First-principles data

According to r2SCAN meta-GGA, Pd5Zn3 in Cmmm has a density of states within about 0.2 eV of the Fermi level of 0.311 states/eV per atom.

At the DFT (PBEsol) level, MgScPt2Ga2 in P-3m1 shows a density of states within about 0.2 eV of the Fermi level of 0.438 states/eV per atom.

At the DFT-LDA level, Mn3Pb in Pm-3m (remark: not the ground state) shows a density of states within about 0.2 eV of the Fermi level of 1.322 states/eV per atom, a mean Fermi velocity of 1.876 10⁵ m/s, a spin polarisation near the Fermi level of 39.26 % and a largest spin moment on one atom of 1.755 μB.

According to r2SCAN meta-GGA, Pt4NiCu3 in P4/mmm (+3% uniaxial strain along [100], other dimensions held) has a density of states within about 0.2 eV of the Fermi level of 0.651 states/eV per atom, a spin polarisation near the Fermi level of -32.84 %, a largest spin moment on one atom of 1.141 μB, an energy relative to the unstrained cell of 10.46 meV/atom and a uniaxial stress, positive in tension of 8.202 GPa.

According to mBEEF, Al4Co in Cmmm has a density of states within about 0.2 eV of the Fermi level of 0.265 states/eV per atom.

At the r2SCAN meta-GGA level, Al3Cu4 in I4/mmm (+0.5% uniaxial strain along [001]) shows a density of states within about 0.2 eV of the Fermi level of 0.185 states/eV per atom, an energy relative to the unstrained cell of 0.077 meV/atom and a uniaxial stress, positive in tension of 0.492 GPa.

At the DFT (PBEsol) level, Pd2In3 in P-3m1 (-2% biaxial strain in the (10-10) plane) shows a density of states within about 0.2 eV of the Fermi level of 0.285 states/eV per atom and a mean in-plane stress, positive in tension of -3.844 GPa.

At the SCAN level, HfTi5Si4 in P4/m shows a density of states within about 0.2 eV of the Fermi level of 0.753 states/eV per atom.

At the r2SCAN meta-GGA level, Ti5WRu4 in P4/mmm (at 4 GPa) shows a density of states within about 0.2 eV of the Fermi level of 0.408 states/eV per atom.

At the r²SCAN+D3(BJ) level, Ti2SnSe6 in P-31m (+3.6% shear strain between [11-20] and [1-100]) shows a density of states within about 0.2 eV of the Fermi level of 0.213 states/eV per atom, an energy relative to the unstrained cell of 3.166 meV/atom and a shear stress of 1.207 GPa.

At the HISS level, La3Si2C2 in I4/mmm shows a density of states within about 0.2 eV of the Fermi level of 0.535 states/eV per atom.

At the r²SCAN+SOC level, Al2Zr2Se3S3 in Pm (on the lattice of Sc2Zr2Se3S3) shows a density of states within about 0.2 eV of the Fermi level of 0.344 states/eV per atom.

At the HSE06 hybrid DFT level, Y3PbC in Pm-3m (-1.6% biaxial strain in the (110) plane) shows a density of states within about 0.2 eV of the Fermi level of 0.367 states/eV per atom.

According to rSCAN, TiCo2IrSi5 in P3m1 (+1% biaxial strain in the (0001) plane) has a density of states within about 0.2 eV of the Fermi level of 0.487 states/eV per atom.

At the r²SCAN-L level, NbMo2S3Se3 in P3m1 (-1% uniaxial strain along [1-100]) shows a density of states within about 0.2 eV of the Fermi level of 0.320 states/eV per atom.

According to HSE03, Mg4Pt2Ag in R-3m (-2.4% biaxial strain in the (0001) plane) has a density of states within about 0.2 eV of the Fermi level of 0.296 states/eV per atom.

According to r2SCAN meta-GGA, YScGe in I4/mmm has a density of states within about 0.2 eV of the Fermi level of 1.091 states/eV per atom.

According to DFT (PBEsol), In2Ga3As2Sb3 in R3m (on the lattice of In2Ga3P2Sb3) has a density of states within about 0.2 eV of the Fermi level of 0.042 states/eV per atom.

At the optB88-vdW level, Cu2AuSn in R3m (at 2.5 GPa) shows a density of states within about 0.2 eV of the Fermi level of 0.240 states/eV per atom.

According to r²SCAN+D3(BJ), Ti2GaN in P63/mmc has a density of states within about 0.2 eV of the Fermi level of 0.388 states/eV per atom.

At the optB88-vdW level, an atomically thin sheet of niobium dioxide shows a density of states within about 0.2 eV of the Fermi level of 1.032 states/eV per atom.

At the optB86b-vdW level, PtPdCdIn in Pmmm shows a density of states within about 0.2 eV of the Fermi level of 0.399 states/eV per atom.

According to rSCAN, AgScInAl in Pmmm has a density of states within about 0.2 eV of the Fermi level of 0.496 states/eV per atom and a mean Fermi velocity of 6.486 10⁵ m/s.

At the rev-vdW-DF2 level, PtP2O2 in R-3m shows a density of states within about 0.2 eV of the Fermi level of 0.273 states/eV per atom.

According to DFT (PBEsol), Ti5W in P6/mmm has a density of states within about 0.2 eV of the Fermi level of 1.080 states/eV per atom.

At the DFT (PBEsol) level, MgLa2CoO6 in R-3 (-0.8% uniaxial strain along [0001]) shows a density of states within about 0.2 eV of the Fermi level of 0.553 states/eV per atom, a spin polarisation near the Fermi level of -99.91 %, a largest spin moment on one atom of 0.730 μB, an energy relative to the unstrained cell of 0.541 meV/atom and a uniaxial stress, positive in tension of -1.895 GPa.

At the AM05 level, V3Ag in Pm-3m shows a density of states within about 0.2 eV of the Fermi level of 1.634 states/eV per atom and a mean Fermi velocity of 2.423 10⁵ m/s.

At the optB88-vdW level, Ag3In5 in Pmmm shows a density of states within about 0.2 eV of the Fermi level of 0.358 states/eV per atom.

At the r2SCAN meta-GGA level, Cu5Ge in C2/m (-3.6% biaxial strain in the (100) plane) shows a density of states within about 0.2 eV of the Fermi level of 0.281 states/eV per atom and a mean in-plane stress, positive in tension of -9.382 GPa.

According to DFT (PBEsol), ordered Hf0.125Zr0.875 in Immm (+2.4% biaxial strain in the (100) plane) has a density of states within about 0.2 eV of the Fermi level of 1.168 states/eV per atom, an energy relative to the unstrained cell of 16.73 meV/atom and a mean in-plane stress, positive in tension of 4.883 GPa.

At the WC level, Hf3NbFe4 in P4/mmm shows a density of states within about 0.2 eV of the Fermi level of 0.611 states/eV per atom, a spin polarisation near the Fermi level of 57.30 %, a largest spin moment on one atom of 0.711 μB, a magnetocrystalline anisotropy (positive for an easy axis) of 0.011 meV/atom, a magnetocrystalline anisotropy per volume (positive for an easy axis) of 0.123 MJ/m³ and an orbital moment of the most magnetic element of 0.012 μB.

At the r2SCAN meta-GGA level, Co2Pt2PdMn2Ni in C2/m shows a density of states within about 0.2 eV of the Fermi level of 0.501 states/eV per atom, a spin polarisation near the Fermi level of -38.45 %, a shear modulus (Hill average) of 80.26 GPa, a Young's modulus (Hill average) of 209.3 GPa, a largest spin moment on one atom of 3.967 μB and a Poisson's ratio (Hill average) of 0.304.